Simulation summary

Formula, Symmetry, System, Theory, Remark, Result
In2F3(0 1 0) slab, C2/m, film thickness 8.6 Å, HSE06, -, calculated band gap 2.08 eV
ordered In0.25Ga0.75Se, P6_3mc, "point defect Cd(Ga) (site 3 of 3), 1/18 substitution", r2SCAN+D3(BJ), -, lattice constant a 3.842 Å; lattice constant c 32.28 Å; mean distance from the doped site to its 4 nearest neighbours 2.607 Å; change in volume per atom 0.230 %
HfTiInN(11-20) slab, P-3m1, film thickness 7.9 Å, HSE06, -, calculated band gap 0.00 eV
La4AsTe3(10-10) slab, R-3m, film thickness 3.8 Å, PET-MAD-S 1.6 (machine-learned potential), -, surface energy 0.90 J/m²
Au8Al(1 0 1) slab, I4/mmm, film thickness 7.2 Å, HSE06, -, density of states within about 0.2 eV of the Fermi level 0.305 states/eV per atom
ordered Si0.5Ge0.25Sn0.25(1 0 0) slab, Ama2, "slab thickness 12.1 Å, H-passivated", HLE17, -, electron affinity 4.72 eV
MnAl12, Im-3, "point defect Zn(Al), 1/24 substitution", HSE06, doubtful: it includes the strain energy of another functional's geometry, substitution energy 0.26 eV
MnFeS3(0 1 0) slab, P2_1/m, film thickness 11.3 Å, PBEsol, doubtful, mean distance to the nearest neighbour 2.183 Å; distance between the film's outermost nuclei 10.16 Å; shortest distance between two atoms 2.084 Å
Ag5ZnIn, P4/mmm, -, r2SCAN+SOC, -, density of states within about 0.4 eV of the Fermi level 0.327 states/eV per atom
monoclinic ZrO2, P2_1/c, "point defect Cd(Zr), 1/8 substitution", LDA, -, net spin moment of the cell 2 μB; largest spin moment on one atom 0.462 μB
RhPt5Pd4(1 1 0) slab, P4/mmm, film thickness 5.8 Å, r2SCAN, -, density of states within about 0.2 eV of the Fermi level 1.758 states/eV per atom
Nb3Au, P4/mmm, "point defect Cd(Au), 1/8 substitution", MS-PBEl, -, density of states within about 0.4 eV of the Fermi level 0.875 states/eV per atom
Pb4CdS5, Immm, "neutral point defect Pb(S) (site 1 of 3), 30-atom simulation cell, with respect to the elemental phases", PBEsol, -, formation energy 3.24 eV
MgLaPdSi2(1 0 0) slab, I-4m2, film thickness 12.5 Å, HSE06, doubtful, density of states within about 0.2 eV of the Fermi level 0.265 states/eV per atom
CsKNa2Te2, P4mm, "neutral Na vacancy, 24-atom cell", DD-PBE0, -, calculated gap between filled and empty levels 0.000 eV; largest spin moment on one atom 0.214 μB
TaSnSSe3, Pm, "two-dimensional (2D) nanosheet, 2-layer stack", r2SCAN+D3(BJ), -, density of states within about 0.2 eV of the Fermi level 0.390 states/eV per atom